First-principles data

Calculations on niobium(IV) telluride (R-3m) with r2SCAN+rVV10 yield a width of the hyperbolic range of photon energy of 0.14 eV, a chroma C* of 5, a lightness L* of 66, a redness a* of 4, a yellowness b* of 3 and a least plasma energy over polarisations of 0.83 eV.